Simulation summary

SevenNet-0 (machine-learned potential) gives Mg2SnS4 [I-42m] (+3.6% biaxial strain in the (100) plane) an E_strain of 7.587 meV per atom and a mean in-plane stress (negative in compression) of 1.231 GPa. r²SCAN predicts that Na2AgTlF6 [R3] (-2% biaxial strain in the (11-20) plane) has an E_strain of 2.376 meV per atom and a mean in-plane stress (negative in compression) of -1.063 GPa. Tersoff (force field) predicts that CSi5 [R32] (+0.5% biaxial strain in the (0001) plane) has an E_strain of 0.728 meV per atom and a mean in-plane stress (negative in compression) of 1.464 GPa. MACE-MPA-0 (machine-learned potential) gives Np3Se4 [I-43d] (+1.2% uniaxial strain along [001]) an E_strain of 1.360 meV per atom and a σ_uniaxial (tensile > 0) of 1.522 GPa. r2SCAN+D3(BJ) gives Hf2ZrSn2Se10 [P-3m1] (-2% biaxial strain in the (0001) plane) an E_strain of 9.744 meV per atom and a mean in-plane stress (negative in compression) of -3.079 GPa. r²SCAN gives ZrCo5NiGe6 [Cmm2] (-2% biaxial strain in the (010) plane) (remark: doubtful: two programs disagree under PBEsol) an E_strain of -4.721 meV per atom. PBEsol gives SiGe [P-6m2] (+0.75% biaxial strain in the (10-10) plane) an E_strain of 1.373 meV per atom and a mean in-plane stress (negative in compression) of 1.361 GPa. LDA predicts that Cd2ZnS2Te [P3m1] (+1.5% uniaxial strain along [1-100]) has an E_strain of 0.745 meV per atom and a σ_uniaxial (tensile > 0) of 0.755 GPa.